First-principles data

compound; symmetry; method; states at the Fermi level [per eV per atom]
B2 Br3 C3 Ce6; P2/m, no. 10; r²SCAN; 0.46
MoCr3Pd12; P4/mmm; r²SCAN; 0.95
Y₄Sn₂N (yttrium tin nitride); I4/mmm, no. 139; r²SCAN; 0.75
Sc2Ni3PtGa2; P3m1; r²SCAN; 0.68